With r2SCAN, we obtain for the (001) surface of stannite Cu2ZnGeS4 in I-42m (ending in half a plane of Cu over 2 S, from the bulk band edges) an ionization potential of 4.76 eV. With r2SCAN, we obtain for the (10-14) surface of Ag2Nb4O11 in R-3c (ending in O over Ag, from the bulk band edges) an ionization potential of 6.58 eV. With r2SCAN, we obtain for the (110) surface of ZnAl2Se4 in Fd-3m (ending in half a plane of Se over half a plane of Al, half a plane of Se and ZnAlSe2, from the bulk band edges) an ionization potential of 6.58 eV. With r²SCAN+rVV10, we obtain for the In₃GaSb₄ (0 0 1) surface in I4̄2m (terminated by half a plane of In, with 2 Sb beneath, from the bulk band edges) an ionization potential of 4.42 eV. With HSE06, we obtain for the (0 0 1) surface plane of K₂ReOCl₅ (potassium pentachlorooxorhenate(V)) in Pnma (Cl-terminated, with O, Cl and Cl beneath, from the bulk band edges) an ionization potential of 6.43 eV. Calculations on the (110) surface of YAgZrS4 in Imma (ending in half a plane of Ag over S, from the bulk band edges) with r2SCAN yield an ionization potential of 5.49 eV. Calculations on the CaTi2O4-type magnesium aluminium oxide (0 0 1) surface (MgO-terminated, with O beneath, from the bulk band edges) with r2SCAN yield an ionization potential of 6.67 eV. With r2SCAN, we obtain for the ZnAlON (0 1 0) surface in Pca2₁ (ZnO-terminated, with AlN beneath, from the bulk band edges) an ionization potential of 5.90 eV. With r2SCAN, we obtain for the KNbS₂ (101̄0) surface in P6₃/mmc (terminated by half a plane of KNb, with S beneath, from the bulk band edges) an ionization potential of 2.58 eV. With r2SCAN, we obtain for the Ru₂TiSi (1 1 0) surface in Fm3̄m (Ru₂TiSi-terminated, with Ru₂TiSi beneath, from the bulk band edges) an ionization potential of 3.98 eV. With HSE06, we obtain for the La₃AlCrS₇ (1 0 1̄) surface in P2₁ (S-terminated, with S and La beneath, from the bulk band edges) an ionization potential of 5.43 eV. With HSE06, we obtain for the Sr₆Mg₇H₂₆ (5 1 2̄) surface in C2/m (terminated by half a plane of H, with H, H, half a plane of H and 2 H beneath, from the bulk band edges) an ionization potential of 5.64 eV. Calculations on the C₁₂H₂₄Br₂FeN₂₄O₆ (1 0 1) surface in P1̄ (terminated by N (out of 4 N), with H (out of HN₂), C, N (out of HNBr) and H beneath, from the bulk band edges) with r²SCAN+rVV10 yield an ionization potential of 4.81 eV. Calculations on the BaIrSbO₆ (101̄0) surface in P312 (terminated by half a plane of BaO₂, with Ir beneath, from the bulk band edges) with r2SCAN yield an ionization potential of 4.59 eV. Calculations on the Ga₈SbAs₇ (1 0 0) surface in F4̄3m (terminated by half a plane of Ga, with SbAs₃ beneath, from the bulk band edges) with r2SCAN yield an ionization potential of 4.68 eV. With HSE06, we obtain for the (1 0 0) surface plane of FeGa₃ (iron trigallide) in P4₂/mnm (FeGa₂-terminated, with FeGa₂ beneath, from the bulk band edges) an ionization potential of 4.82 eV. Calculations on the cubic double perovskite Ba₂YBiO₆ (1 1 1) surface (terminated by half a plane of Bi, with BaO₃ beneath, from the bulk band edges) with HSE06 yield an ionization potential of 5.36 eV. With HSE06, we obtain for the Ba₂SrMoO₆ (3 1 1̄) surface in C2/m (O-terminated, with O and O beneath, from the bulk band edges) an ionization potential of 6.42 eV. With HSE06, we obtain for the (100) surface of MgCdSe2 in P-4m2 (ending in CdSe over MgSe, from the bulk band edges) an ionization potential of 6.71 eV. With HSE06, we obtain for the (101̄0) surface plane of strontium fluorapatite (Sr₅(PO₄)₃F) (Sr-terminated, with O beneath, from the bulk band edges) an ionization potential of 6.87 eV. Calculations on the (114) surface of AgIn3As2S2 in P-4m2 (ending in AgIn3As2S2 over AgIn3As2S2, from the bulk band edges) with HSE06 yield an ionization potential of 5.59 eV. Calculations on the Mn₃SiO₄F₂ (1 0 0) surface in Pnma (terminated by 2 F, with MnO beneath, from the bulk band edges) with r²SCAN+U yield an ionization potential of 5.97 eV. With HSE06, we obtain for the Cu₂GaAlS₄ (1 0 2) surface in I4̄ (Cu₂GaAlS₄-terminated, with Cu₂GaAlS₄ beneath, from the bulk band edges) an ionization potential of 6.16 eV. With HSE06, we obtain for the (131) surface of Ca5SnTe6 in C2/m (ending in Ca5SnTe6 over Ca5SnTe6, from the bulk band edges) an ionization potential of 4.79 eV.